Calculated properties

V2N [P-31m], dissolved Bi, rich limits set by the pure elements or spontaneous vacancies, ignoring other compounds by RPBE on r2SCAN geometries (remark: the same calculation in r2SCAN missed its lab check; this route is in doubt) → activation energy for V-vacancy-mediated diffusion at equilibrium under V-rich conditions, referenced to the most stable site 3.20 eV, activation energy for V-vacancy-mediated diffusion at equilibrium under N-rich conditions, referenced to the most stable site 1.93 eV
RuSi [Pm-3m], added Au atom, having taken the site of one Si, which it pushed off by DFT (r2SCAN) → magnetic moment on the Au atom 0 μ_B, relaxation volume 30.3 Å^3, d_min(Au-Si) 2.60 Å, d_min(Au-Ru) 2.68 Å